DFT results

## O5 Sb1 V1 (space group C2/c)
r²SCAN+rVV10 results
mass density: 4.25 g cm⁻³
ΔE vs. competing phases: -12 meV per atom
cohesive energy (E_coh): 5.15 eV atom⁻¹

## Al1 Fe7(100) slab (space group I4/mmm)
r²SCAN results
surface energy σ: 2.43 J m⁻²

## Al4 As4 Pd1 Zn1 (space group I4̄)
r²SCAN results
incompressibility: 70 GPa

## Cu3 Li1 (space group Pmmn)
r²SCAN results
shear modulus G: 40 GPa
Young's modulus E: 106 GPa